PdPo7O16 (P1) by Boltzmann equation in r2SCAN => wave-like tunneling fraction of the lattice thermal conductivity at 300 K from the Boltzmann transport equation with r2SCAN 40.38 %, max/min LTC anisotropy at 300 K (DFT-r2SCAN + BTE) 1.36, smallest eigenvalue of the κL tensor at 300 K (r2SCAN-BTE) 1.42 W m-1 K-1, mode-averaged phonon linewidth normalized by frequency at 300 K with the r2SCAN meta-GGA 4.2 %, mean phonon thermal conductivity at 300 K calculated with the r2SCAN functional 1.65 W m-1 K-1
ordered Ga0.5Al0.5Ge0.5Si0.5As (#31) by Boltzmann equation in r2SCAN => wave-like tunneling fraction of the lattice thermal conductivity at 300 K from the Boltzmann transport equation with r2SCAN 0.30 %, max/min LTC anisotropy at 300 K (DFT-r2SCAN + BTE) 1.28, smallest eigenvalue of the κL tensor at 300 K (r2SCAN-BTE) 35.13 W m-1 K-1, average phonon linewidth-to-frequency ratio at 300 K from the Boltzmann transport equation with r2SCAN 0.33 %, mean phonon thermal conductivity at 300 K calculated with the r2SCAN functional 38.7 W m-1 K-1
Al2Si2O7 (#43) by Boltzmann equation in r2SCAN => wave-like tunneling fraction of the lattice thermal conductivity at 300 K from the Boltzmann transport equation with r2SCAN 3.24 %, max/min LTC anisotropy at 300 K (DFT-r2SCAN + BTE) 1.43, lattice thermal conductivity along the least conductive direction at 300 K (r2SCAN) 18.2 W m-1 K-1, average phonon linewidth-to-frequency ratio at 300 K from the Boltzmann transport equation with r2SCAN 0.82 %, orientation-averaged phonon thermal conductivity at 300 K from r²SCAN Boltzmann transport calculations 21.72 W m-1 K-1
MgZnO2 (Pna21) by Boltzmann equation in r2SCAN => wave-like tunneling fraction of the lattice thermal conductivity at 300 K from the Boltzmann transport equation with r2SCAN 1.00 %, max/min LTC anisotropy at 300 K (DFT-r2SCAN + BTE) 1.19, smallest eigenvalue of the κL tensor at 300 K (r2SCAN-BTE) 23.78 W m-1 K-1, average phonon linewidth-to-frequency ratio at 300 K from the Boltzmann transport equation with r2SCAN 0.86 %, orientation-averaged phonon thermal conductivity at 300 K from r²SCAN Boltzmann transport calculations 25.41 W m-1 K-1, direction-averaged κL (r2SCAN, 300 K, 20 nm grains) 5.9 W m-1 K-1
PdGe2O6 (#60) by Boltzmann equation in r2SCAN => wave-like tunneling fraction of the lattice thermal conductivity at 300 K from the Boltzmann transport equation with r2SCAN 2.80 %, max/min LTC anisotropy at 300 K (DFT-r2SCAN + BTE) 1.31, smallest eigenvalue of the κL tensor at 300 K (r2SCAN-BTE) 22.63 W m-1 K-1, average phonon linewidth-to-frequency ratio at 300 K from the Boltzmann transport equation with r2SCAN 0.75 %, orientation-averaged phonon thermal conductivity at 300 K from r²SCAN Boltzmann transport calculations 26.77 W m-1 K-1, direction-averaged κL (r2SCAN, 300 K, 20 nm grains) 6.8 W m-1 K-1
FeP4 (C2221) by Boltzmann equation in r2SCAN => wave-like tunneling fraction of the lattice thermal conductivity at 300 K from the Boltzmann transport equation with r2SCAN 0.27 %, max/min LTC anisotropy at 300 K (DFT-r2SCAN + BTE) 1.29, smallest eigenvalue of the κL tensor at 300 K (r2SCAN-BTE) 31.31 W m-1 K-1, average phonon linewidth-to-frequency ratio at 300 K from the Boltzmann transport equation with r2SCAN 0.21 %, mean phonon thermal conductivity at 300 K calculated with the r2SCAN functional 35.5 W m-1 K-1
ordered Ga0.5Al0.5N (#33) by Boltzmann equation in r2SCAN => wave-like tunneling fraction of the lattice thermal conductivity at 300 K from the Boltzmann transport equation with r2SCAN 0.00 %, max/min LTC anisotropy at 300 K (DFT-r2SCAN + BTE) 1.04, smallest eigenvalue of the κL tensor at 300 K (r2SCAN-BTE) 105.80 W m-1 K-1, average phonon linewidth-to-frequency ratio at 300 K from the Boltzmann transport equation with r2SCAN 0.30 %, mean phonon thermal conductivity at 300 K calculated with the r2SCAN functional 107.7 W m-1 K-1
La3BiO7 (Cmcm) by Boltzmann equation in r2SCAN => wave-like tunneling fraction of the lattice thermal conductivity at 300 K from the Boltzmann transport equation with r2SCAN 15.00 %, max/min LTC anisotropy at 300 K (DFT-r2SCAN + BTE) 1.69, lattice thermal conductivity along the least conductive direction at 300 K (r2SCAN) 2.40 W m-1 K-1, average phonon linewidth-to-frequency ratio at 300 K from the Boltzmann transport equation with r2SCAN 4.50 %, orientation-averaged phonon thermal conductivity at 300 K from r²SCAN Boltzmann transport calculations 3.19 W m-1 K-1
Sr2CaAlO4F (#69) by Boltzmann equation in r2SCAN => wave-like tunneling fraction of the lattice thermal conductivity at 300 K from the Boltzmann transport equation with r2SCAN 25.79 %, maximum-to-minimum directional phonon thermal conductivity ratio at 300 K from the r²SCAN functional 1, lattice thermal conductivity along the least conductive direction at 300 K (r2SCAN) 2.31 W m-1 K-1, mode-averaged phonon linewidth normalized by frequency at 300 K with the r2SCAN meta-GGA 4.1 %, orientation-averaged phonon thermal conductivity at 300 K from r²SCAN Boltzmann transport calculations 2.37 W m-1 K-1
K2NiF4-type barium orthostannate by Boltzmann equation in r2SCAN => wave-like tunneling fraction of the lattice thermal conductivity at 300 K from the Boltzmann transport equation with r2SCAN 3.49 %, max/min LTC anisotropy at 300 K (DFT-r2SCAN + BTE) 1.34, lattice thermal conductivity along the least conductive direction at 300 K (r2SCAN) 5.00 W m-1 K-1, average phonon linewidth-to-frequency ratio at 300 K from the Boltzmann transport equation with r2SCAN 2.33 %, orientation-averaged phonon thermal conductivity at 300 K from r²SCAN Boltzmann transport calculations 6.13 W m-1 K-1
Bi2Se2S (#62) by Boltzmann equation in r2SCAN+rVV10 => wave-like tunneling fraction of the lattice thermal conductivity at 300 K from the Boltzmann transport equation with r2SCAN 16.41 %, average phonon linewidth-to-frequency ratio at 300 K from the Boltzmann transport equation with r2SCAN 3.87 %, orientation-averaged phonon thermal conductivity at 300 K from r²SCAN Boltzmann transport calculations 0.98 W m-1 K-1
ordered NaInBiSb2.5As0.5 (#6) by Boltzmann equation in r2SCAN => wave-like tunneling fraction of the lattice thermal conductivity at 300 K from the Boltzmann transport equation with r2SCAN 8.96 %, max/min LTC anisotropy at 300 K (DFT-r2SCAN + BTE) 4.62, smallest eigenvalue of the κL tensor at 300 K (r2SCAN-BTE) 0.36 W m-1 K-1, average phonon linewidth-to-frequency ratio at 300 K from the Boltzmann transport equation with r2SCAN 3.64 %, orientation-averaged phonon thermal conductivity at 300 K from r²SCAN Boltzmann transport calculations 0.94 W m-1 K-1
Y2SiO4(CO3) (P-1) by Boltzmann equation in r2SCAN => wave-like tunneling fraction of the lattice thermal conductivity at 300 K from the Boltzmann transport equation with r2SCAN 7.63 %, max/min LTC anisotropy at 300 K (DFT-r2SCAN + BTE) 1.41, smallest eigenvalue of the κL tensor at 300 K (r2SCAN-BTE) 4.00 W m-1 K-1, average phonon linewidth-to-frequency ratio at 300 K from the Boltzmann transport equation with r2SCAN 1.50 %, mean phonon thermal conductivity at 300 K calculated with the r2SCAN functional 4.8 W m-1 K-1
CePd6O8 (Immm) by Boltzmann equation in r2SCAN => wave-like tunneling fraction of the lattice thermal conductivity at 300 K from the Boltzmann transport equation with r2SCAN 1.20 %, max/min LTC anisotropy at 300 K (DFT-r2SCAN + BTE) 1.80, smallest eigenvalue of the κL tensor at 300 K (r2SCAN-BTE) 13.72 W m-1 K-1, average phonon linewidth-to-frequency ratio at 300 K from the Boltzmann transport equation with r2SCAN 0.63 %, mean phonon thermal conductivity at 300 K calculated with the r2SCAN functional 19.3 W m-1 K-1
ScSbO4 (#13) by Boltzmann equation in r2SCAN => wave-like tunneling fraction of the lattice thermal conductivity at 300 K from the Boltzmann transport equation with r2SCAN 2.08 %, max/min LTC anisotropy at 300 K (DFT-r2SCAN + BTE) 1.25, smallest eigenvalue of the κL tensor at 300 K (r2SCAN-BTE) 14.47 W m-1 K-1, average phonon linewidth-to-frequency ratio at 300 K from the Boltzmann transport equation with r2SCAN 1.03 %, orientation-averaged phonon thermal conductivity at 300 K from r²SCAN Boltzmann transport calculations 15.90 W m-1 K-1
beryllium iodide (#142) by Boltzmann equation in r2SCAN+rVV10 => wave-like tunneling fraction of the lattice thermal conductivity at 300 K from the Boltzmann transport equation with r2SCAN 19.39 %, max/min LTC anisotropy at 300 K (DFT-r2SCAN + BTE) 1.44, smallest eigenvalue of the κL tensor at 300 K (r2SCAN-BTE) 0.64 W m-1 K-1, average phonon linewidth-to-frequency ratio at 300 K from the Boltzmann transport equation with r2SCAN 1.48 %, mean phonon thermal conductivity κph at 300 K calculated using r2SCAN with van der Waals corrections 0.74 W m-1 K-1